[DFT (r2SCAN)] Zn in the core of a Σ7 (0001) twist GB in hexagonal close-packed Ru, substituting for Ru, 0.75 solute atoms per nm²: min. Zn-Ru interatomic distance, d_min = 2.58 Å, Bader charge on the zinc solute = 0.30 e, GB expansion along the plane normal, referenced to the clean GB = 0.00 Å